a-Si0.5Al0.4B0.1O0.987N0.509 was studied in r2SCAN (remark: a learned potential made the glass), where its ε(0) equals 6.80.
amorphous 76.3ZnO–20.6GeO2–3.1In2O3 (mol%) was studied in r2SCAN with HSE06's shift (remark: a learned potential made the glass), where its n at 633 nm equals 1.966.
amorphous 95SiO2–5BaO (mol%) was studied in r2SCAN (remark: a learned potential made the glass), where its ε(0) equals 4.60.
Within r2SCAN with HSE06's shift, a-Sb30Ge15As5Se50 (remark: a learned potential made the glass; this method failed a lab check: Tauc gap, between like materials) is found to have a calculated optical gap E_opt from Tauc extrapolation of 1.05 eV.
a-Si28Te72 was studied in r2SCAN with HSE06's shift (remark: a learned potential made the glass), where its n at 1550 nm equals 2.948.
amorphous Si52B24Y24 oxynitride with 20% N was studied in r2SCAN+rVV10 (remark: a learned potential made the glass), where its gravimetric density equals 3.215 g/cc, its Young's modulus equals 91.4 GPa, its mean cation coordination number equals 4.34, its bond length (mean) equals 1.854 Å and its ΔE_f equals -2.68 eV per atom.
a-Si0.65Ba0.35O0.66N0.66 was studied in r2SCAN with HSE06's shift (remark: a learned potential made the glass), where its calculated optical gap E_opt from Tauc extrapolation equals 4.18 eV and its n at 633 nm equals 1.851.
a-Sb31Se45Te19S5 was studied in r2SCAN+rVV10 (remark: a learned potential made the glass), where its gravimetric density equals 5.269 g/cc, its Young's modulus equals 19.8 GPa, its bond length (mean) equals 2.665 Å and its ΔE_f equals -0.106 eV per atom.
Within r2SCAN with HSE06's shift, a-Ge29Si21Te42Se8 (remark: a learned potential made the glass; this method failed a lab check: Tauc gap, between like materials) is found to have a calculated optical gap E_opt from Tauc extrapolation of 0.831 eV.
Within r2SCAN, amorphous 71.5MgO–21.2Al2O3–7.3TiO2 (mol%) (remark: a learned potential made the glass) is found to have a formation energy E_f of -2.937 eV per atom.
Within r2SCAN+rVV10, a-Si12Te88 (remark: a learned potential made the glass) is found to have a gravimetric density of 5.255 g/cc, a Young's modulus of 17.9 GPa, a mean coordination number ⟨r⟩ of 2.42, a bond length (mean) of 2.719 Å and a ΔE_f of 0.0870 eV per atom.
amorphous B70Si30 oxynitride with 50% N was studied in r2SCAN+rVV10 (remark: a learned potential made the glass), where its gravimetric density equals 2.196 g/cc, its Young's modulus equals 91.2 GPa, its mean cation coordination number equals 3.26, its bond length (mean) equals 1.518 Å and its ΔE_f equals -1.73 eV per atom.
a-Sb32Se63S5 was studied in r2SCAN+rVV10 (remark: a learned potential made the glass), where its gravimetric density equals 5.056 g/cc, its Young's modulus equals 20.7 GPa, its bond length (mean) equals 2.604 Å and its ΔE_f equals -0.123 eV per atom.
a-Ge5Si5S45Te45 was studied in r2SCAN with HSE06's shift (remark: a learned potential made the glass), where its n at 1550 nm equals 3.373.
Within r2SCAN, amorphous Zr59Cu22Hf19 (remark: a learned potential made the glass) is found to have a gravimetric density of 8.237 g/cc, a mean coordination number ⟨r⟩ of 12.2, a bond length (mean) of 3.071 Å and a ΔE_f of 0.0444 eV per atom.
Within r2SCAN+rVV10, a-Si0.67Al0.33O1.117N0.479 (remark: a learned potential made the glass) is found to have a gravimetric density of 2.758 g/cc, a Young's modulus of 126 GPa, a mean cation coordination number of 4.05, a bond length (mean) of 1.723 Å and a ΔE_f of -2.37 eV per atom.
amorphous Al35Si27La20Ta18 oxide was studied in a learned potential, where its specific mass equals 4.487 g/cc, its atom density equals 71.48 atoms/nm³ and its mean cation coordination number equals 5.071.
a-Ge15Te44S36Se5 was studied in r2SCAN (remark: a learned potential made the glass), where its ε(0) equals 16.0.
a-Si0.65Al0.35O1.282N0.362 was studied in r2SCAN (remark: a learned potential made the glass), where its ε(0) equals 6.47.
Within r2SCAN with HSE06's shift, a-H50N20C15Si15 (ρ = 2.302 g/cm³) (remark: a learned potential made the glass; this method failed a lab check: refractive index) is found to have a n at 633 nm of 1.929.
a-Si14Ge8Te42S36 was studied in r2SCAN+rVV10 (remark: a learned potential made the glass), where its gravimetric density equals 3.894 g/cc, its Young's modulus equals 16.0 GPa, its mean coordination number ⟨r⟩ equals 2.49, its bond length (mean) equals 2.409 Å and its ΔE_f equals -0.249 eV per atom.
amorphous Si84C16 at 2.224 g/cm³ was studied in r2SCAN+rVV10 (remark: a learned potential made the glass), where its Young's modulus equals 119 GPa, its bond length (mean) equals 2.251 Å, its ΔE_f equals 0.294 eV per atom and its hydrostatic pressure P equals -5.1 GPa.
amorphous C90N5Si5 at 3.354 g/cm³ was studied in r2SCAN+rVV10 (remark: a learned potential made the glass), where its Young's modulus equals 775 GPa, its mean coordination number ⟨r⟩ equals 3.89, its bond length (mean) equals 1.572 Å, its ΔE_f equals 0.567 eV per atom and its hydrostatic pressure P equals 13 GPa.
amorphous Zr50Pb40Ti10 oxide was studied in r2SCAN (remark: a learned potential made the glass), where its ε(0) equals 25.4.
Within r2SCAN with HSE06's shift, a-Sb40Se45Te15 (remark: a learned potential made the glass) is found to have a n at 1550 nm of 3.790.
amorphous 25.4Al2O3–42SiO2–32.6MgO (mol%) was studied in r2SCAN (remark: a learned potential made the glass), where its formation energy E_f equals -2.997 eV per atom.
a-B0.38Y0.34Si0.28O1.193N0.298 was studied in r2SCAN+rVV10 (remark: a learned potential made the glass), where its gravimetric density equals 3.586 g/cc, its Young's modulus equals 88.0 GPa, its mean cation coordination number equals 4.51, its bond length (mean) equals 1.932 Å and its ΔE_f equals -2.76 eV per atom.
amorphous Si38Li35B27 oxide was studied in r2SCAN+rVV10 (remark: a learned potential made the glass), where its gravimetric density equals 2.260 g/cc, its Young's modulus equals 59.0 GPa, its mean cation coordination number equals 3.71, its bond length (mean) equals 1.703 Å and its ΔE_f equals -2.72 eV per atom.
Within r2SCAN with HSE06's shift, amorphous As50Sn15Sb5Se30 (remark: a learned potential made the glass; this method failed a lab check: Tauc gap, between like materials) is found to have a calculated optical gap E_opt from Tauc extrapolation of 0.603 eV.
Within r2SCAN, a-W50B40Si10 (remark: a learned potential made the glass) is found to have a gravimetric density of 13.89 g/cc and a ΔE_f of 0.0460 eV per atom.
Within r2SCAN with HSE06's shift, amorphous Sb50Si20Te30 (remark: a learned potential made the glass; this method failed a lab check: Tauc gap, between like materials) is found to have a calculated optical gap E_opt from Tauc extrapolation of 0.373 eV.
amorphous 52.6ZrO2–42.1TiO2–5.3Bi2O3 (mol%) was studied in r2SCAN with HSE06's shift (remark: a learned potential made the glass), where its calculated optical gap E_opt from Tauc extrapolation equals 4.19 eV.